Simulation summary

crystal	symmetry	system	functional	remark	surface energy [J/m2]	lab value
ω-titanium	-	(0001) surface plane, 6.5 Å film	PET-OMat-S (machine-learned potential)	-	1.79	Ti (phase not stated): mean surface energy 1.69 J/m² (at melting point)
akimotoite (magnesium metasilicate)	R-3	(0001) surface plane, 13.7 Å film	SevenNet-0 (machine-learned potential)	-	0.98	-
AgAl	P-6m2	(11-20) surface, 7.3 Å film	PET-OMat-S (machine-learned potential)	-	0.83	-
CrAu4	I4/m	(110) surface, 13.9 Å film	RPBE	doubtful: it includes the strain energy of another functional's geometry	1.08	-
alpha-thallium metal	-	(11-20) surface plane, 5.2 Å film	PBEsol	-	0.44	Tl (phase not stated): mean surface energy 0.562 J/m² (525 to 559 K)
TiTaNbC₃	Imm2	(010) surface plane, 8.8 Å film	r2SCAN	doubtful: it includes the strain energy of another functional's geometry	1.56	-
ZrTaIr₂Si₂	Pmn2₁	(100) surface plane, 7.8 Å film	PBE	-	2.61	-
Pt2GeSi	Pmn21	(100) surface, 5.4 Å film	PET-OMAD-S (machine-learned potential)	-	1.51	-
orthorhombic lead difluoride	-	(010) surface plane, 7.7 Å film	r2SCAN	doubtful: it includes the strain energy of another functional's geometry	0.33	-
tungsten mononitride	P6₃mc	(10-10) surface plane, 5.0 Å film	r2SCAN	doubtful: it includes the strain energy of another functional's geometry	1.10	-
hexagonal close-packed ruthenium metal	-	(10-10) surface plane, 11.8 Å film	MACE-MPA-0 (machine-learned potential)	-	2.87	-
MgHg2Te3	I-4m2	(100) surface, 9.2 Å film	r2SCAN+rVV10	doubtful: it includes the strain energy of another functional's geometry	0.31	-
orthorhombic magnesium silicon nitride	Pna2₁	(010) surface plane, 9.7 Å film	PET-OMat-S+D3(BJ) (machine-learned potential)	-	2.44	-
PtPdSi₂	P2₁/m	(010) surface plane, 7.1 Å film	PBE	-	1.37	-
altaite (lead(II) telluride)	-	(001) surface plane, 19.3 Å film	PET-OMAD-S (machine-learned potential)	-	0.20	-
MgZrN₂	R-3m	(11-20) surface plane, 9.7 Å film	rVV10	doubtful: it includes the strain energy of another functional's geometry	2.58	-
PtAu	P-6m2	(11-20) surface, 5.6 Å film	PBE	doubtful: it includes the strain energy of another functional's geometry	1.55	-
In₂Ga₃PAs₄	I-4m2	(100) surface plane, 4.1 Å film	PBEsol	-	0.53	-
Ni₂TlS₂	I4/mmm	(100) surface plane, 5.6 Å film	MACE-MPA-0 (machine-learned potential)	-	0.22	-
MgZn₂Se₃	Imm2	(010) surface plane, 18.3 Å film	TPSS	doubtful: it includes the strain energy of another functional's geometry	0.30	-
ordered PbS₀.₅Se₀.₅	R-3m	(11-20) surface plane, 10.8 Å film	PET-OMAD-S (machine-learned potential)	-	0.52	-
SrSnP	P4/nmm	(110) surface plane, 9.2 Å film	LDA	doubtful: it includes the strain energy of another functional's geometry	0.49	-
CoCu₄	C2/m	(100) surface plane, 14.6 Å film	PBEsol	-	2.09	-
In2AlSb2As	P3m1	(11-20) surface, 4.4 Å film	MACE-MPA-0 (machine-learned potential)	-	0.37	-
C49 TiSi2	Cmcm	(001) surface, 10.6 Å film	LDA	-	1.91	-
Ni2P	P-62m	(10-10) surface, 15.1 Å film	LDA	doubtful: it includes the strain energy of another functional's geometry	1.68	-
Co2Si	Pnma	(100) surface, 9.6 Å film	PBEsol	-	2.76	-
Ti₃Cr₂N₅	C2/m	(100) surface plane, 4.2 Å film	PBEsol	-	2.55	-
Ba₂LaNbO₆	C2/m	(010) surface plane, 9.2 Å film	PBE	-	1.03	-
MnP-type iridium monosilicide	Pnma	(001) surface plane, 12.5 Å film	PBE	doubtful: it includes the strain energy of another functional's geometry	2.19	-
rhombohedral Bi	R-3m	(11-20) surface, 9.2 Å film	LDA	doubtful: it includes the strain energy of another functional's geometry	0.48	Bi (phase not stated): mean surface energy 0.521 J/m² (512 K, in vacuum or argon)
cesium hexaiodostannate(IV) double perovskite	-	(111) surface plane, 13.3 Å film	PBEsol	-	0.06	-